formula, space group, system, method, remark, result
Cu3Mg4Pd, P4/mmm, -, GGA-PBEsol, -, formation enthalpy -0.2 eV atom⁻¹
HfO2, P3_121, -, WC, -, average electron effective mass 0.82 m₀
NaNbO6PbSr, F-43m, -, r²SCAN, -, V/N 14 Å3/atom
CoMnMoZn, F-43m, -, GGA-PBEsol, -, formation enthalpy 0.0 eV atom⁻¹
La2FeIr4Ge3, P-4m2, -, HSE, not the ground state, formation enthalpy -0.8 eV atom⁻¹
ZrSi5N8, I-4, -, GW (G0W0@r2SCAN), -, calculated direct band gap 4.827 eV
Ca2PdRuZn, Imm2, -, GGA-PBEsol, -, formation enthalpy -0.2 eV atom⁻¹
Ag2Pd5Te, I4mm, -1.2% uniaxial strain along [001], SevenNet-0 (machine-learned potential), -, E_strain 0.518 meV atom⁻¹; longitudinal stress in uniaxial tension (+) or compression (−) -0.812 GPa
ZnInSbTe, R3m, on the lattice of ZnInAsTe, HSE, -, calculated direct band gap 1.351 eV
AuC2Hf4Hg, P-6m2, -, MS-B86bl, -, DOS within ~0.2 eV of E_F 0.491 states/eV per atom
Ba2BrI3, P-3m1, -, HSE, -, hole effective mass (harmonic mean over directions) 0.774 m₀
InN3SbSc3, P3m1, -, LDA, -, DOS within ~0.2 eV of E_F 0.280 states/eV per atom